Compound; Space group; Case; lab value; Theory; Computed smallest direct gap [eV]
Zn6Se5Te; P3m1; -; -; DFT-LDA; 0.238
ordered Sn0.5Ge0.25Si0.25; R3m; ε_biax = -3% in the (0001) plane; -; evGW0@r2SCAN; 0.826
diamond (carbon); -; +3% shear deformation between [110] and [001]; unstrained C (diamond, Fd-3m): smallest direct gap = 7.12 eV (natural diamond, onset of direct absorption, optical absorption); DD-r2SCANH; 6.647
Zn2CdMgTe4; P-42m; -; -; r2SCAN+D4; 1.767
GaCuNaBO4; I-4; -; -; PBEsol+D3(BJ); 0.674
strontium titanate; R-3; ε_biax = +1.5% in the (10-10) plane; unstrained SrTiO3 (Pm-3m): smallest direct gap = 3.74 eV (photoelectrolysis quantum efficiency); r2SCAN meta-GGA; 4.090
Al2B3N5; R3m; ε_biax = -1.5% in the (0001) plane; -; HSE06 hybrid DFT; 4.957
TlRb2PO4; I-42m; -; -; HLE16; 4.494